Computed values

the gas-phase protolysis MoO2(CH3O)Br + CH3OH → MoO2(CH3O)2 + HBr by PW6B95-D3(BJ)//ωB97X-D3(BJ) (remark: the same calculation in ωB97M-V missed its lab check on transition metals' reaction enthalpies) → 298 K reaction enthalpy 22.7 kJ mol⁻¹
reaction of Si(CH3)2(NH2)2 with NH3 to form Si(CH3)(NH2)3 and CH4 in the gas phase by r2SCAN-D4//ωB97X-D3(BJ) → 298 K reaction enthalpy -70.7 kJ mol⁻¹
InF3 + Al(N(CH3)2)3 → In(N(CH3)2)F2 + Al(N(CH3)2)2F (ligand exchange, gas phase) by r2SCAN-D4//ωB97X-D3(BJ) (remark: not checked against measurements) → 298 K reaction enthalpy -73.6 kJ mol⁻¹
reaction of ReCl5 with H2O2 to form Re(OOH)Cl4 and HCl in the gas phase by r2SCAN-D4//ωB97X-D3(BJ) (remark: the same calculation in ωB97M-V missed its lab check on transition metals' reaction enthalpies; strong spin-orbit coupling is left out) → 298 K reaction enthalpy -37.5 kJ mol⁻¹
vapor-phase ligand metathesis of WF6 with GeH4 giving WHF5 and GeH3F by r2SCAN-D4//ωB97X-D3(BJ) (remark: not checked against measurements) → 298 K reaction enthalpy 132.8 kJ mol⁻¹
gas-phase reaction Pt(MeCp)(CH3)3 + SiCl4 → Pt(MeCp)(CH3)2Cl + SiCl3CH3 by ωB97M-V//ωB97X-D3(BJ) (remark: not checked against measurements) → 298 K reaction enthalpy -4.9 kJ mol⁻¹, Gibbs free energy of the products relative to the reactants at 100 °C and 1 bar -9.2 kJ mol⁻¹, Gibbs free energy of the products relative to the reactants at 200 °C and 1 bar -10.8 kJ mol⁻¹, Gibbs free energy of the products relative to the reactants at 300 °C and 1 bar -12.5 kJ mol⁻¹, Gibbs free energy of the products relative to the reactants at 400 °C and 1 bar -14.3 kJ mol⁻¹
the gas-phase protolysis V(N(CH3)2)4 + HCOOH → V(N(CH3)2)3(HCOO) + HN(CH3)2 by r2SCAN-D4//ωB97X-D3(BJ) (remark: the same calculation in ωB97M-V missed its lab check on transition metals' reaction enthalpies) → 298 K reaction enthalpy -66.2 kJ mol⁻¹
vapor-phase ligand metathesis of NbBr5 with SiH(CH3)3 giving NbHBr4 and SiBr(CH3)3 by r2SCAN-D4//ωB97X-D3(BJ) (remark: not checked against measurements) → 298 K reaction enthalpy -6.1 kJ mol⁻¹
gas-phase ligand exchange Ru(acac)2(CO)2 + Al(CH3)2Cl → Ru(acac)Cl(CO)2 + Al(acac)(CH3)2, acac: acetylacetonate by r2SCAN-D4//ωB97X-D3(BJ) (remark: not checked against measurements) → 298 K reaction enthalpy -24.9 kJ mol⁻¹
gas-phase silylation MoCp2Cl2 + SiH4 → Mo(SiH3)Cp2Cl + HCl by r2SCAN-D4//ωB97X-D3(BJ) (remark: not checked against measurements) → 298 K reaction enthalpy 21.7 kJ mol⁻¹
gas-phase oxidative-addition pathway from IrCl3 + CH4 to IrH(CH3)Cl3 by PW6B95-D3(BJ)//ωB97X-D3(BJ) (remark: the same calculation in ωB97M-V missed its lab check on transition metals' reaction enthalpies; a species has a lower, rearranged form; strong spin-orbit coupling is left out) → 298 K reaction enthalpy 16.2 kJ mol⁻¹
the gas-phase protolysis GeCl4 + CH3CH2OH → GeCl3OCH2CH3 + HCl by PBE0-D3(BJ)//ωB97X-D3(BJ) → 298 K reaction enthalpy 18.9 kJ mol⁻¹